titanium niobium aluminum carbide (TiNb$_2$AlC$_2$) (P6$_3$/mmc); HSE06; c$_{33}$ 357.0 GPa; c$_{44}$ 161.6 GPa; Poisson's ratio (Voigt–Reuss–Hill average) 0.219; longitudinal sound velocity v$_l$ (polycrystalline) 8.142 km/s; transverse acoustic velocity v$_T$ in polycrystalline form 4.882 km/s; Debye temperature from elastic wave velocities 686.2 K
Ti$_4$C$_2$PSe (P$\bar{6}$m2); PBEsol; c$_{33}$ 360.6 GPa; c$_{44}$ 174.3 GPa; Poisson's ratio (Voigt–Reuss–Hill average) 0.213; longitudinal sound velocity v$_l$ (polycrystalline) 8.296 km/s; transverse acoustic velocity v$_T$ in polycrystalline form 5.008 km/s; Debye temperature from elastic wave velocities 707.9 K
Li$_2$Ta$_2$SeTe$_3$ (P3m1), at p = 4 GPa; r2SCAN; c$_{33}$ 114.0 GPa; c$_{44}$ 48.26 GPa; Poisson's ratio (Voigt–Reuss–Hill average) 0.241; longitudinal sound velocity v$_l$ (polycrystalline) 4.086 km/s; transverse acoustic velocity v$_T$ in polycrystalline form 2.386 km/s; Debye temperature from elastic wave velocities 288.6 K
Pt3Pd4 (R3); PBEsol; c$_{33}$ 351.7 GPa; c$_{44}$ 57.30 GPa; Poisson's ratio (Voigt–Reuss–Hill average) 0.379; longitudinal sound velocity v$_l$ (polycrystalline) 4.469 km/s; transverse acoustic velocity v$_T$ in polycrystalline form 1.970 km/s; Debye temperature from elastic wave velocities 270.2 K
calcium indium tin oxide (CaIn$_2$SnO$_6$) (R$\bar{3}$); PBEsol; c$_{33}$ 110.3 GPa; c$_{44}$ 36.66 GPa; Poisson's ratio (Voigt–Reuss–Hill average) 0.266; longitudinal sound velocity v$_l$ (polycrystalline) 5.504 km/s; transverse acoustic velocity v$_T$ in polycrystalline form 3.107 km/s; Debye temperature from elastic wave velocities 423.3 K
Ba5Sb2OTe (P4/mmm); PBEsol; c$_{33}$ 64.07 GPa; c$_{44}$ 14.36 GPa; Poisson's ratio (Voigt–Reuss–Hill average) 0.266; longitudinal sound velocity v$_l$ (polycrystalline) 3.411 km/s; transverse acoustic velocity v$_T$ in polycrystalline form 1.925 km/s; Debye temperature from elastic wave velocities 191.1 K
TeAsBr (P3m1); PBEsol+D3(BJ); c$_{33}$ 55.36 GPa; c$_{44}$ 24.78 GPa; Poisson's ratio (Voigt–Reuss–Hill average) 0.249
SrCuSeF (P4/nmm); r2SCAN; c$_{33}$ 87.07 GPa; c$_{44}$ 11.86 GPa; Poisson's ratio (Voigt–Reuss–Hill average) 0.358; longitudinal sound velocity v$_l$ (polycrystalline) 4.096 km/s; transverse acoustic velocity v$_T$ in polycrystalline form 1.924 km/s; Debye temperature from elastic wave velocities 245.2 K